First-principles data

Formula & Case & Functional & Result \\
\hline
the gas-phase ligand exchange CuCl + SiH2I2 → CuI + SiH2ClI & - & ωB97X-D3(BJ) & length of the new copper–iodine bond in the first reaction product 2.37 Å; BO_Mayer(Cu–I) of the new bond in product 1 1.04; partial atomic charge (Hirshfeld) on Cu in product 1 0.36 e; length of the newly formed Si–Cl bond in the second product 2.04 Å; second-product Mayer bond order for the newly created Si–Cl bond 1.18; Hirshfeld charge at the Si center of the second product 0.30 e \\
the gas-phase protolysis Cu(Me-amd) + HI → CuI + HMe-amd & HMe-amd: N,N'-dimethylacetamidine, Me-amd: N,N'-dimethylacetamidinate & ωB97X-D3(BJ) & length of the new copper–iodine bond in the first reaction product 2.37 Å; BO_Mayer(Cu–I) of the new bond in product 1 1.04; partial atomic charge (Hirshfeld) on Cu in product 1 0.36 e; length of the newly formed H–N bond in the second product 1.00 Å; second-product Mayer bond order for the newly created H–N bond 0.97 \\
the gas-phase silylation CuI + SiH4 → Cu(SiH3) + HI & - & ωB97X-D3(BJ) & length of the first reactant's copper–iodine bond undergoing reaction 2.37 Å; Mayer's bond order for the reacting copper-iodine bond in the first-listed reactant 1.04; Cu partial charge in the first reactant (Hirshfeld scheme) 0.36 e; H–Si bond length (reacting bond, second reactant) 1.48 Å; Mayer bond order in reactant 2 of the H–Si bond involved in the reaction 0.96 \\